- SiO$_2$(101) (α-cristobalite, 4.9 single silanols/nm²), band of the symmetric Si-C stretch of CH3 bonded to Si (mixed with the motion of the slab's own bonds; symmetric Si-O stretch of O bonded to two Si; one mode per cell) at the reacting site after the step O-H* + SiMe3(OEt) → O-SiMe2(OEt)* + CH4, A$_{cell}$ = 1.6 nm²: DFT (PBEsol) (remark: the product may have lower forms) mean internuclear distance r of the bonds taking part in the stretch 1.852 angstrom
- amorphous In-Ga-Zn-O (In:Ga:Zn = 2:3:1), O atom (bonded to 2 In and 1 Ga; 2.79 Å from the defect) at an O vacancy holding one H (charge -1; as H on metal; the missing O was bonded to 1 In, 1 Ga and 2 Zn; nearest metals Zn at 1.8 Å, Zn at 1.9 Å, Ga at 2.1 Å, In at 2.4 Å and In at 3.4 Å): HSE06 on r²SCAN geometries (remark: such values missed their lab check; a learned potential made the glass; metals trap two of the electrons, and in HSE06 such forms are almost never as stable as charge +1) NQCC C_Q for ¹⁷O 6.15 MHz
- alpha-Al$_2$O$_3$ [R$\bar{3}$c, #167], As-for-O substitution, overall spin moment 0 μB when the defect charge is +3, 1 μB when it is +2, metastable arrangement when it is +2: HSE06 + one-dimensional multiphonon theory (remark: it has rearranged away from the named sites; one charge is never the lowest (negative U); from an extrapolated curve; other routes probably dominate; depends on where the coupling is taken; such values missed their lab check badly, and real capture can be far faster) electron trapping cross-section at 300 K, direct multiphonon mechanism, trap charge +3 before capture 1.1e-18 cm², electron trapping cross-section at 150 K, direct multiphonon mechanism, trap charge +3 before capture 3.8e-19 cm², electron trapping cross-section at 450 K, direct multiphonon mechanism, trap charge +3 before capture 4.3e-18 cm², C$_n$ (300 K, direct multiphonon capture, defect charge q = +3 before capture) 2.1e-11 cm³/s, E$_a$ of the electron capture cross section around 300 K, defect initially in charge state +3 0.07 eV
- Cl-covered monoclinic HfO$_2$($\bar{1}$11), 9.2 Cl atoms/nm², reaction Hf* + 4 Cl* + 4 H2O(g) → Hf vacancy + Hf(OH)4(g) + 4 HCl(g) at a top Hf atom (originally bonded to 4 O and 3 Cl), A = 1.31 nm² per surface cell: rev-vdW-DF2//r²SCAN+rVV10 (remark: r2SCAN+rVV10 missed its lab check on which materials etch; includes the strain of a crowded layer; may include a rearrangement of the surface) ΔE$_{rxn}$ per atom removed (overall reaction) 2.14 eV
- near-interfacial V_O in an amorphous ZrO$_2$/SiO$_2$ bilayer, both layers amorphous, interface 2, depth 5.6 Å into a-SiO$_2$, 2 silicon neighbors: hybrid DFT (HSE06) (remark: one site in one model; a metastable level; includes a wider rearrangement of the stack; not converged with the cell's size; this method missed its lab check; includes rebonding) unrelaxed trap level (+1 → +2, initial-state geometry) above the valence band top of amorphous ZrO$_2$ 0.94 eV, E(q = +2, geometry of q = +1) − E(q = +2, relaxed geometry) 2.12 eV, total mass-weighted displacement, +2/+1 3.8 amu^½ Å
- low-density amorphous structure of InGaZnO$_4$ at 5.24 grams per cubic centimetre, O atom (of a hydroxyl; neighbours Zn at 1.91 Å (which has 3 O), Zn at 1.95 Å (4 O); H at 0.968 Å; 0.97 Å from the defect) at interstitial H (charge +1; as a hydroxyl; nearest metals Zn at 2.5 Å, Zn at 2.6 Å, Ga at 3.3 Å, Zn at 3.4 Å and In at 3.4 Å): LAK with a full core hole on r²SCAN geometries (remark: such values missed their lab check; a learned potential made the glass; includes a lasting rearrangement of the glass) defect-induced shift of the same atom's O K-edge onset 2.03 eV, O K-edge absorption centroid shift relative to the same atom without the defect 0.96 eV
- amorphous In-Ga-O with In:Ga = 1:5, Ga atom (bonded to 5 O; 3.63 Å from the defect) at an O vacancy holding two H (charge 0; as two H on metals; the missing O was bonded to 3 Ga; nearest metals Ga at 1.9 Å, Ga at 2.0 Å, Ga at 2.1 Å, Ga at 3.7 Å and Ga at 3.9 Å): HSE06 on r²SCAN geometries (remark: such values missed their lab check; a learned potential made the glass) C_Q (e²qQ/h) of ⁷¹Ga 12.8 MHz
- amorphous Ga-Zn-O with Ga:Zn = 1:1, O atom (bonded to 2 Ga and 1 Zn; 3.17 Å from the defect) at interstitial H (charge -1; as H on metal; nearest metals Zn at 1.6 Å, Ga at 2.1 Å, Ga at 2.4 Å, Zn at 3.0 Å and Zn at 3.1 Å): HSE06 on r²SCAN geometries (remark: such values missed their lab check; a learned potential made the glass; usually not the lowest form at this charge) NQCC C_Q for ¹⁷O 5.83 MHz
- lanthanum-doped TiO$_2$ anatase with interstitial lithium (1 La in place of Ti and 1 Li_int in 16 formula units), most stable of the configurations tested, unstressed, P1 space group, axes in the ideal anatase setting with a ≤ b: PBEsol on r²SCAN+rVV10 geometries (remark: this method missed its lab check) high-frequency dielectric constant along a 6.31, optical dielectric constant along the b axis 6.27, clamped-ion dielectric constant in the c direction 5.80
- OH on Ru/Si-terminated RuSi(110) (CsCl type) with 13.4 O/nm² precoverage, lateral cell area: 0.97 nm²: rev-vdW-DF2 (remark: this method missed its lab check on clean surfaces; the surface itself rearranges; the layer rearranges into a lower form than its reference; may include a further rebuilding of the surface) formation energy ΔE$_f$ with respect to gaseous H$_2$O and H$_2$ -0.78 eV, weakening of adsorption relative to the clean surface (positive if weaker) -0.37 eV
- CuCl$_2$(001) surface, reaction Cu* + Cl* + H(Me2amd)(g) → Cu(Me2amd)* + HCl(g) (Me2amd = N,N'-dimethylacetamidinate) at a top Cu atom (originally bonded to 4 Cl), A = 1.67 nm² per surface cell: rev-vdW-DF2//r²SCAN+rVV10 (remark: not checked against measurements; a ligand is more a radical than an anion; a lower magnetic state may exist; its electronic state is in doubt) reaction energy of ligand uptake 1.08 eV
- Hf-site Nb near the a-HfO$_2$/a-SiO$_2$ interface, interface 2, depth 0.2 Å into a-HfO$_2$, 7 oxygen neighbors: hybrid DFT (HSE06) (remark: one site in one model) total spin moment in charge state -4 1 Bohr magnetons, minimum bond length at the Nb atom (Nb–O bond), charge state -4 2.118 angstrom, intrinsic atomic orbital charge, Nb atom, q = -4 0.83 e, largest Hirshfeld-projected spin on any one atom, an Nb atom, charge state -4 0.77 Bohr magnetons
- atomic N adsorbed on Sc/Si-terminated ScSi(010) (axes c < a < b): optB88-vdW//rev-vdW-DF2 (remark: the same calculation in rev-vdW-DF2 missed its lab check; a site beneath the surface is lower) formation energy ΔE$_f$ with respect to gaseous NH$_3$ and H$_2$ -0.23 eV
- wurtzite AlN [P63mc], Li on Al's site next to Sc on Al's site, charge 0, spin 1, about Cs symmetry: PBEsol on HSE06 geometries total spin-up minus spin-down population of the Al atoms 0.04 electrons, total spin-up minus spin-down population of the Li atoms 0.06 electrons, total spin-up minus spin-down population of the N atoms 1.89 electrons, total spin-up minus spin-down population of the Sc atoms 0.02 electrons
- an extra Sb atom in amorphous sp²-bonded BN, mean over cells' lowest sites: DFT (r2SCAN) (remark: not checked against measurements; the glass is a bond-switching model; inside a band) (3+/2+) defect level above the top of the valence band -0.45 eV
- a bilayer of H-WSTe (Te-W-S from the bottom) on H-WSTe (S-W-Te from the bottom) in AbA BcB stacking, sites lettered from the bottom, anions in capitals: HSE06-D3(BJ) on r²SCAN+rVV10 geometries (remark: not checked against measurements) dipole potential step (upper vacuum relative to lower vacuum) -16.8 mV
- elementary step Al(CH$_3$)$_2$* → Al(CH$_3$)* + CH$_3$* on RhAl(110) (Al/Rh termination) precovered with 8.9 C per nm², lateral cell area: 1.01 nm²: RPBE//rev-vdW-DF2 (remark: this method puts whole depositions too far uphill; the surface itself rearranges; the layer rearranges into a lower form than its reference; the layer has a lower arrangement that the search missed; may include a further rebuilding of the surface; the layer is metastable) reaction energy for separately adsorbed reactants and products -0.69 eV
- gaseous TaF(OH), name: fluoro(hydroxo)tantalum: binary-encounter-Bethe (BEB) theory on G0W0 levels//ωB97X-D3(BJ) (remark: not checked against measurements; a ground state's spin is unsure) 8 eV total electron ionisation (EI) cross-section 0.133 Å², 10 eV total electron ionisation (EI) cross-section 0.829 Å², 12 eV total electron ionisation (EI) cross-section 1.51 Å², 15 eV total electron ionisation (EI) cross-section 2.58 Å², 20 eV total electron ionisation (EI) cross-section 4.43 Å², 30 eV total electron ionisation (EI) cross-section 6.75 Å²
- N3≡Ga• dangling bond near the SiO$_2$/Al$_{0.25}$Ga$_{0.75}$N polar-face interfaces, 0.6 Å into the Al0.25Ga0.75N from interface 1, the metal face, (0001), of Al0.25Ga0.75N against SiO2, total charge 0, reaction: among the atoms of Ga-H + HF, a step that breaks Ga-H and F-H and forms Al-F and H-H: hybrid DFT (HSE06) (remark: one path at one site in one model; a more direct path may be much lower; an end point may not be fully relaxed; not checked against measurements) transition-state energy relative to the isolated neutral passivated site and gas-phase HF -0.35 eV
- MeOH adsorbed on fluorinated bixbyite Y2O3(111), with 9.3 F per nm², non-dissociative adsorption, θ = 0.52 nm⁻²: r²SCAN+rVV10 (remark: one of several forms of this termination) surface deformation energy 0.10 eV, deformation energy of the adsorbate 0.03 eV, interaction energy of the strained adsorbate and surface in the distortion/interaction analysis -1.09 eV, ΔE$_c$,nl on adsorption (nonlocal dispersion term) -0.16 eV, change in zero-point vibrational energy on adsorption 0.06 eV, highest-frequency harmonic mode of the adsorbate 3769 cm⁻¹
- the reaction SiH2Br2* → SiHBr2* + H* on Si-terminated ZrSi2(021) (axes c < a < b): RPBE//rev-vdW-DF2 E$_{TS}$ − E(gas-phase reactant) 0.45 eV
- Co [Fm$\bar{3}$m, #225], step-edge kink (close-packed B step with triangular microfacets) on the (111) facet, for the cobalt atom having 8 neighbors in a 2.94 Å radius, on the unreconstructed high-index (13 15 7) face with one kink every 8.6 Å and 7.1 Å wide terraces: DFT (PBEsol) atomic shift from the bulk-truncated position perpendicular to the vicinal plane (positive toward the vacuum) -0.08 angstrom, mean bond-length relaxation (d − d$_{bulk}$)/d$_{bulk}$ -1.4 %, centre of the occupied d band (ε$_d$ − E$_F$) -2.04 eV, magnetic moment on the atom 1.75 Bohr magnetons
- amorphous Ga-Zn-O with Ga:Zn = 5:1, O atom (bonded to 3 Ga; 2.90 Å from the defect) at an O vacancy with one H 2.2 Å away (charge -1; as H on metal; the missing O was bonded to 2 Ga and 1 Zn; the metals nearest to the vacant site are Ga at 1.4 Å, Ga at 1.6 Å, Zn at 2.4 Å, Ga at 2.7 Å and Zn at 3.1 Å): LAK on r²SCAN geometries (remark: such values missed their lab check; a learned potential made the glass; metals trap two of the electrons) NQCC C_Q for ¹⁷O 6.04 MHz
- CH$_3$CH$_2$OH adsorbate on Ru(0001) predosed with 0.6 p-cymene per square nanometre, 1.59 nm² cell, cymene: p-cymene: optB88-vdW//rev-vdW-DF2 (remark: the same calculation in rev-vdW-DF2 missed its lab check on clean surfaces; the clean surface's cell may differ in width) weakening of adsorption relative to the clean surface (positive if weaker) 0.07 eV